{"compound": "delafossite silver aluminate", "space_group": "R-3m", "method": "r²SCAN shifted to the HSE06 gap", "refractive index for 589 nm light polarised normal to the c axis": 2.36, "refractive index along the c axis at 589 nm": 2.24}
{"compound": "ReSr2NaN4", "space_group": "P2_1/m", "method": "r²SCAN shifted to the HSE06 gap", "nb(589 nm)": 2.31, "n(589 nm) nearly ⊥ ab": 2.37, "refractive index at 589 nm for light polarized at 5° to a": 2.42}
{"compound": "NaMnCO7P", "space_group": "P2_1", "method": "r²SCAN+U shifted to the HSE06 gap", "refractive index at 589 nm for light polarized at 13° to a": 1.77, "nb(589 nm)": 1.79, "refractive index at 15° from [001] at a wavelength of 589 nm": 2.02}
{"compound": "Fe2NaFrCl8", "space_group": "C2/m", "method": "r²SCAN+U+rVV10 shifted to the HSE06 gap", "refractive index at 589 nm in a direction 22° from the b axis": 1.76, "refractive index at 589 nm for light polarized at 22° to a": 1.76, "index of refraction at 589 nm for light polarized perpendicular to the ab-plane": 1.79}
{"compound": "HfZrO4", "space_group": "P4/nbm", "method": "r²SCAN shifted to the HSE06 gap", "refractive index for 589 nm light polarised normal to the c axis": 2.17, "refractive index along the c axis at 589 nm": 2.21}
{"compound": "PbS (lead sulfide)", "space_group": "P6_3/m", "method": "r²SCAN+rVV10 shifted to the HSE06 gap", "refractive index for 589 nm light polarised normal to the c axis": 3.73, "refractive index along the c axis at 589 nm": 4.06, "measured": "PbS (Fm-3m): refractive index 3.9 (at 589 nm), refractive index 4 (at 10600 nm, 298 K)"}
{"compound": "C6H16N4O6", "space_group": "P21/c", "method": "r²SCAN+rVV10 shifted to the HSE06 gap", "refractive index at 589 nm for light polarized at 50° to a": 1.52, "refractive index at 22° from [001] at a wavelength of 589 nm": 1.67, "nb(589 nm)": 1.69}
{"compound": "Tl2HfCl4F2", "space_group": "C2/m", "method": "r²SCAN+rVV10 shifted to the HSE06 gap", "refractive index at 44° from [001] at a wavelength of 589 nm": 1.90, "nb(589 nm)": 2.00, "refractive index at 589 nm for light polarized at 33° to a": 2.05}
{"compound": "PaBeCsS4", "space_group": "P2_1/m", "method": "r²SCAN+rVV10 shifted to the HSE06 gap", "index of refraction at 589 nm for light polarized perpendicular to the ab-plane": 2.54, "refractive index for 589 nm light polarised parallel to the a-axis": 3.14, "nb(589 nm)": 3.47}
{"compound": "C11H10ClCuN3O2", "space_group": "P-1", "method": "r²SCAN+rVV10 shifted to the HSE06 gap", "refractive index at 589 nm for light polarized at 26° to a": 1.56, "refractive index at 50° from [001] at a wavelength of 589 nm": 1.91, "refractive index at 40° from [001] at a wavelength of 589 nm": 2.06}
{"compound": "Hf(CN2)2 (hafnium carbodiimide)", "space_group": "Pbcn", "method": "r²SCAN shifted to the HSE06 gap", "refractive index for 589 nm light polarised parallel to the a-axis": 2.48, "nb(589 nm)": 1.98, "refractive index along the c axis at 589 nm": 1.79}
{"compound": "Ba2Cu2Cm2Ti2O11", "space_group": "P4/mmm", "method": "r²SCAN shifted to the HSE06 gap", "refractive index for 589 nm light polarised normal to the c axis": 2.54, "refractive index along the c axis at 589 nm": 2.20}
{"compound": "ScHo2Tl3Se6", "space_group": "C2/m", "method": "r²SCAN+rVV10 shifted to the HSE06 gap", "refractive index for 589 nm light polarised parallel to the a-axis": 3.03, "nb(589 nm)": 3.03, "index of refraction at 589 nm for light polarized perpendicular to the ab-plane": 3.21}
{"compound": "Al2La6GeS14", "space_group": "P3", "method": "r²SCAN shifted to the HSE06 gap", "refractive index for 589 nm light polarised normal to the c axis": 2.64, "refractive index along the c axis at 589 nm": 2.59}
{"compound": "PdP3O9", "space_group": "Cc", "method": "r²SCAN shifted to the HSE06 gap", "refractive index at 62° from [001] at a wavelength of 589 nm": 1.90, "refractive index at 589 nm for light polarized at 23° to a": 1.92, "nb(589 nm)": 1.93}
{"compound": "K2CsAt3", "space_group": "P-3m1", "method": "r²SCAN+rVV10 shifted to the HSE06 gap", "refractive index for 589 nm light polarised normal to the c axis": 1.86, "refractive index along the c axis at 589 nm": 1.87}
{"compound": "NpCsO4", "space_group": "P4/mmm", "method": "r²SCAN shifted to the HSE06 gap + spin-orbit coupling", "refractive index for 589 nm light polarised normal to the c axis": 2.44, "refractive index along the c axis at 589 nm": 2.05}
{"compound": "FeAsO4 (ferric arsenate)", "space_group": "Pmn2_1", "method": "r²SCAN+U shifted to the HSE06 gap", "refractive index for 589 nm light polarised parallel to the a-axis": 2.05, "nb(589 nm)": 2.13, "refractive index along the c axis at 589 nm": 2.13}
{"compound": "Gd2Ti2O5S2", "space_group": "I4/mmm", "method": "r²SCAN shifted to the HSE06 gap", "refractive index for 589 nm light polarised normal to the c axis": 2.53, "refractive index along the c axis at 589 nm": 2.56}
{"compound": "FeP3", "space_group": "P-1", "method": "r²SCAN shifted to the HSE06 gap", "refractive index at 589 nm for light polarized at 33° to a": 4.11, "refractive index at 18° from [001] at a wavelength of 589 nm": 4.38, "refractive index at 589 nm in a direction 37° from the b axis": 4.41}
{"compound": "LaNb3O9", "space_group": "C2", "method": "r²SCAN shifted to the HSE06 gap", "nb(589 nm)": 2.25, "refractive index at 56° from [001] at a wavelength of 589 nm": 2.28, "refractive index at 589 nm for light polarized at 21° to a": 2.29}
{"compound": "SnSc2K2Se6", "space_group": "C2/m", "method": "r²SCAN+rVV10 shifted to the HSE06 gap", "index of refraction at 589 nm for light polarized perpendicular to the ab-plane": 2.49, "nb(589 nm)": 3.05, "refractive index for 589 nm light polarised parallel to the a-axis": 3.14}
{"compound": "Na2NiN6H14", "space_group": "I4/m", "method": "r²SCAN+rVV10 shifted to the HSE06 gap", "refractive index for 589 nm light polarised normal to the c axis": 1.67, "refractive index along the c axis at 589 nm": 1.65}
{"compound": "C8H12Cl2N2O2", "space_group": "P-1", "method": "r²SCAN+rVV10 shifted to the HSE06 gap", "refractive index at 589 nm in a direction 30° from the b axis": 1.60, "refractive index at 25° from [001] at a wavelength of 589 nm": 1.71, "refractive index at 589 nm for light polarized at 30° to a": 1.74}
{"compound": "Bi2Te2Se", "space_group": "P21/m", "method": "r²SCAN shifted to the HSE06 gap + spin-orbit coupling", "refractive index nearly perpendicular to (100) at a wavelength of 589 nm": 3.28, "nb(589 nm)": 4.07, "refractive index at 4° from [001] at a wavelength of 589 nm": 4.69}
{"compound": "C16H30CrO4P2", "space_group": "P-1", "method": "r²SCAN+rVV10 shifted to the HSE06 gap", "refractive index at 589 nm for light polarized at 46° to a": 1.71, "refractive index at 589 nm in a direction 6° from the b axis": 1.87, "refractive index at 589 nm for light polarized at 44° to a": 1.89}
{"compound": "MnGeS4", "space_group": "C2/m", "method": "r²SCAN+rVV10 shifted to the HSE06 gap", "refractive index at 589 nm for light polarized at 7° to a": 3.45, "n(589 nm) nearly ⊥ ab": 4.26, "nb(589 nm)": 4.82}
{"compound": "AmCr2NaO8", "space_group": "I-4m2", "method": "r²SCAN shifted to the HSE06 gap", "refractive index for 589 nm light polarised normal to the c axis": 2.28, "refractive index along the c axis at 589 nm": 2.41}
{"compound": "K2Zn(NH2)4 (potassium tetraamidozincate)", "space_group": "P2_1/c", "method": "r²SCAN shifted to the HSE06 gap", "refractive index at 589 nm for light polarized at 5° to a": 1.64, "nb(589 nm)": 1.67, "n(589 nm) nearly ⊥ ab": 1.68}
{"compound": "LuGdS3", "space_group": "Cmcm", "method": "r²SCAN shifted to the HSE06 gap", "refractive index for 589 nm light polarised parallel to the a-axis": 2.85, "nb(589 nm)": 2.76, "refractive index along the c axis at 589 nm": 2.73}
{"compound": "YSc3B4O12", "space_group": "P-1", "method": "r²SCAN shifted to the HSE06 gap", "refractive index at 589 nm in a direction 30° from the b axis": 1.78, "refractive index at 589 nm for light polarized at 9° to a": 1.84, "refractive index at 45° from [001] at a wavelength of 589 nm": 1.84}
{"compound": "Ba8As5I", "space_group": "I-4", "method": "r²SCAN+rVV10 shifted to the HSE06 gap", "refractive index for 589 nm light polarised normal to the c axis": 3.79, "refractive index along the c axis at 589 nm": 3.81}